## a-SiO2 slab with 4.1 surface OH per nm², reaction Ru(tmm)(CO)3 → Ru(tmm)(CO)2* + CO (Ru(tmm)(CO)3 = tricarbonyl(trimethylenemethane)ruthenium) at a full inhibitor layer of butyltrihydroxysilane (bound by Si(nBu)(OH)3 + H* → SiC4H11O2* + H2O; 2.8 per nm²), less one molecule per cell,, 1.45 nm² supercell, gas pressure 10 Pa
transition-state theory on rev-vdW-DF2//r2SCAN+rVV10 results
remark: not checked against measurements; one patch of a glass that a learned potential made; the slab has a lower form; with estimated vibrations
log10 of the net turnover frequency in s⁻¹ at 150 °C, neglecting competing reactions: -17.3
log10 of the net turnover frequency in s⁻¹ at 250 °C, neglecting competing reactions: -14.3
log10 of the net turnover frequency in s⁻¹ at 350 °C, neglecting competing reactions: -12.3

## NH2/NH-terminated amorphous Si3N4 (4.3 NH2/nm², 4.3 NH/nm²), reaction C11H19O2* + H2 → Hthd + H* at a full inhibitor layer of 2,2,6,6-tetramethyl-3,5-heptanedione (enol) (bound by Hthd + NH2* → C11H19O2* + NH3; 1.7 per nm²), 1.16 nm² supercell, gas pressure 10 Pa
transition-state theory on rev-vdW-DF2//r2SCAN+rVV10 results
remark: r2SCAN+rVV10 missed its lab check on layers' densities and losses; crowded by its periodic images; its edge-sharing tetrahedra may be unusually reactive; one patch of a glass that a learned potential made; the slab has a lower form
log10 of the net turnover frequency in s⁻¹ at 150 °C, neglecting competing reactions: -21.1
log10 of the net turnover frequency in s⁻¹ at 250 °C, neglecting competing reactions: -16.7
log10 of the net turnover frequency in s⁻¹ at 350 °C, neglecting competing reactions: -13.7
log10 of the net turnover frequency in s⁻¹ at 450 °C, neglecting competing reactions: -11.5

## bare Ru(0001), reaction [C4H7O2]* + Hf(NMe2)4 → NMe2* + [C4H7O2]Hf(NMe2)3* (Hf(NMe2)4 = tetrakis(dimethylamido)hafnium) at a full inhibitor layer of butanoic acid (bound by nPrCOOH → C4H7O2* + ½ H2; 6.3 per nm²), 1.57 nm² cell, gas at 10 Pa
transition-state theory on rev-vdW-DF2//r2SCAN+rVV10 results
remark: not checked against measurements; a surface atom is drawn up, over an unknown barrier; from a constrained structure, not a true saddle; its electronic state is in doubt; the final products' energy is unknown; with estimated vibrations
log10 of the net turnover frequency in s⁻¹ at 150 °C, neglecting competing reactions: -110.6
log10 of the net turnover frequency in s⁻¹ at 250 °C, neglecting competing reactions: -90.7
log10 of the net turnover frequency in s⁻¹ at 350 °C, neglecting competing reactions: -77.2

## pristine W(110), reaction Ru(tmm)(CO)3 → C7H5O3Ru* + H* (by C-H scission; Ru(tmm)(CO)3 = tricarbonyl(trimethylenemethane)ruthenium) at a full inhibitor layer of butanethiol (bound by BuSH → C4H9* + S* + ½ H2; 2.7 per nm²), less one molecule per cell,, 1.48 nm² supercell, gas pressure 10 Pa
transition-state theory on r2SCAN+rVV10 results
remark: not checked against measurements; a lower path may exist; from a constrained structure, not a true saddle; no path to this product was searched; other bonds change too; the inhibitors move aside, over an unknown barrier; the top may be a constrained point on the way into the layer; with estimated vibrations
log10 of the net turnover frequency in s⁻¹ at 150 °C, neglecting competing reactions: -23.6
log10 of the net turnover frequency in s⁻¹ at 250 °C, neglecting competing reactions: -16.6
log10 of the net turnover frequency in s⁻¹ at 350 °C, neglecting competing reactions: -11.7

## bare Cu(111), reaction [C4H4N]* + HfCl4 → Cl* + [C4H4N]HfCl3* at a full inhibitor layer of pyrrole (bound by pyrrole → C4H4N* + ½ H2; 4.0 per nm²), 1.48 nm² cell, gas at 10 Pa
transition-state theory on r2SCAN+rVV10 results
remark: not checked against measurements; an unconfirmed saddle; with estimated vibrations
log10 of the net turnover frequency in s⁻¹ at 150 °C, neglecting competing reactions: 4.2
log10 of the net turnover frequency in s⁻¹ at 250 °C, neglecting competing reactions: 4.1
log10 of the net turnover frequency in s⁻¹ at 350 °C, neglecting competing reactions: 4.1

## a-HfO2 slab with 6.7 surface OH per nm², reaction C6H5S* + H2O → PhSH + OH* at a full inhibitor layer of benzenethiol (bound by PhSH + OH* → C6H5S* + H2O; 4.2 per nm²), 1.19 nm² supercell, gas pressure 10 Pa
transition-state theory on rev-vdW-DF2//r2SCAN+rVV10 results
remark: r2SCAN+rVV10 missed its lab check on layers' densities and losses; a higher saddle may lie on the way; an unconfirmed saddle; one patch of a glass that a learned potential made; the loss may only thin the layer; the top comes before the co-reactant splits; with estimated vibrations
log10 of the net turnover frequency in s⁻¹ at 150 °C, neglecting competing reactions: -1.6
log10 of the net turnover frequency in s⁻¹ at 250 °C, neglecting competing reactions: -0.7
log10 of the net turnover frequency in s⁻¹ at 350 °C, neglecting competing reactions: 0.0
log10 of the net turnover frequency in s⁻¹ at 450 °C, neglecting competing reactions: 0.5